{"compound": "AlBAs2", "space_group": "P-4m2", "system": "-0.5% biaxial strain in the (001) plane", "method": "PET-OMAD-S+D3(BJ) (machine-learned potential)", "volume [Å^3/atom]": 17.5}
{"compound": "HfTi3Si2C6", "space_group": "#156", "system": "(0001)-plane biaxial strain: -0.75%", "method": "PBEsol", "volume [Å^3/atom]": 12.3}
{"compound": "CuGaSeS", "space_group": "#24", "method": "HSE06", "volume [Å^3/atom]": 20.5}
{"compound": "BaBi2O4", "space_group": "#166", "method": "r2SCAN+rVV10", "volume [Å^3/atom]": 17.6}